Calculated properties

hexagonal Rb$_3$Sb, Ge substituting for Sb, 1-in-6 replacement | PET-OMat-S (machine-learned potential) | energy of substitution 2.05 eV
monoclinic SnSi$_2$O$_6$ (No. 5), Ga substituting for Sn, 1-in-4 replacement | PBEsol+D3(BJ) (remark: doubtful: it includes the strain energy of another functional's geometry) | energy of substitution 0.89 eV
trigonal GaAl$_2$As$_3$ (No. 156), In substituting for Ga (site 2 of 2), 1-in-8 replacement | r2SCAN (remark: doubtful: it includes the strain energy of another functional's geometry) | energy of substitution 0.28 eV
trigonal MnTe (No. 164), Zn substituting for Mn, doped at 1 in 18, biaxially strained by -3% in the (0001) plane | PBEsol (remark: doubtful: it includes the strain energy of another functional's geometry) | energy of substitution 0.05 eV
Ca3Hg3As2P (P3), Ge substituting for As (next to 6 Ca and 3 Hg), 1 in 6 | PBE | energy of substitution 0.50 eV
monoclinic In$_5$GaAlN$_7$ (No. 8), As substituting for N (site 2 of 7), 1-in-21 replacement | PBE | energy of substitution 1.32 eV
Hg3S2Te (P3m1), In substituting for Hg (next to 3 S and 1 Te), 1 in 12 | PBEsol (remark: doubtful: it includes the strain energy of another functional's geometry) | energy of substitution -0.21 eV
indium gallium aluminum nitride (InGaAl2N4) (P-42m, #111), tin-for-gallium substitution, +1% biaxial strain in the (001) plane, 1/4 doping | r2SCAN | energy of substitution 2.82 eV
rutile (TiO$_2$), F substituting for O, doped at 1 in 16, biaxially strained by -1.2% in the (001) plane | SevenNet-0+D3(BJ) (machine-learned potential) | energy of substitution -0.50 eV
RuTe2 (Pa-3), Sb substituting for Ru, 1 in 8 | PBEsol | energy of substitution 2.57 eV
tetragonal Co$_2$PtPdSi$_2$ (No. 115), Zn substituting for Pd, 1-in-4 replacement | PET-OMat-S (machine-learned potential) | energy of substitution 0.87 eV
rhombohedral ordered Ge$_{1.5}$Si$_{1.5}$N$_4$ (No. 166), Sb substituting for Si (6-fold site), 1-in-6 replacement | PET-OMat-S (machine-learned potential) | energy of substitution 4.35 eV
Cd4Te3Se (P-43m), Bi substituting for Se, 1 in 4 | PBEsol | energy of substitution 2.09 eV
D019 YAl3 (P63/mmc), Sn substituting for Al, 1 in 18 | PW91 (remark: doubtful: it includes the strain energy of another functional's geometry) | energy of substitution 0.23 eV
GaAlO3 (R-3), Hg substituting for Ga, 1 in 8 | r2SCAN | energy of substitution 6.95 eV
hexagonal ZrTaB$_4$ (No. 191), Mo substituting for Zr, 1-in-4 replacement | PBEsol | energy of substitution 2.41 eV
tetragonal CdAl$_2$Se$_4$ (No. 141), Hg substituting for Cd, 1-in-4 replacement | PBEsol | energy of substitution 0.71 eV
tetragonal TiTaC$_2$ (No. 123), Hf substituting for Ti, 1-in-8 replacement | PBEsol | energy of substitution 0.03 eV
GeP, Te substituting for P (site 1 of 3) in a sheet, 1-in-18 replacement | LDA (remark: doubtful) | energy of substitution 0.93 eV
orthorhombic Cs$_2$PbO$_3$ (No. 36), Sn substituting for Pb, 1-in-6 replacement | vdW-DF2 (remark: doubtful: it includes the strain energy of another functional's geometry) | energy of substitution -1.93 eV
3C-SiC (No. 216), N substituting for C, 1-in-27 replacement | r2SCAN | energy of substitution -0.46 eV
trigonal HfSSe (No. 156), Te substituting for S (site 3 of 3), 1-in-12 replacement | PET-OMat-S+D3(BJ) (machine-learned potential) | energy of substitution 1.42 eV
tetragonal CoSn$_2$ (No. 140), Al substituting for Sn, 1-in-16 replacement | PBEsol | energy of substitution -0.26 eV
tetragonal Fe$_3$Co$_2$Ni (No. 123), Cu substituting for Ni, 1-in-4 replacement | revTPSS (remark: doubtful: it includes the strain energy of another functional's geometry) | energy of substitution 0.40 eV
monoclinic Au$_2$P$_3$ (No. 12), Cd substituting for Au (2-fold site), 1-in-12 replacement | revPBE+D3(BJ) (remark: doubtful: it includes the strain energy of another functional's geometry) | energy of substitution 0.60 eV
TaNb2C3 (P-3m1), Ti substituting for Nb, 1 in 8 | optB88-vdW (remark: doubtful: it includes the strain energy of another functional's geometry) | energy of substitution -0.87 eV
orthorhombic ordered W$_{0.5}$Mo$_{0.5}$Si$_2$ (No. 74), Ge substituting for Si (next to 3 Mo, 5 Si and 2 W), 1-in-24 replacement | PET-OMat-S (machine-learned potential) | energy of substitution 0.73 eV
rhombohedral CaCN$_2$ (No. 166), Ga substituting for C, 1-in-8 replacement | r2SCAN | energy of substitution 4.51 eV
tetragonal TaCd$_3$ (No. 123), W substituting for Ta, doped at 1 in 8, biaxially strained by +0.5% in the (001) plane | PBEsol | energy of substitution 1.09 eV
hexagonal MoVS$_4$ (No. 187), Te substituting for S (next to 3 Mo), 1-in-16 replacement | PBE+D3(BJ) | energy of substitution 1.23 eV
SnSi2Ge3 (P3m1), In substituting for Sn, 1 in 4 | PBE (remark: doubtful: it includes the strain energy of another functional's geometry) | energy of substitution 0.11 eV
Zr3CN2 (P-1), B substituting for C, 1 in 4 | SevenNet-0 (machine-learned potential) | energy of substitution 0.65 eV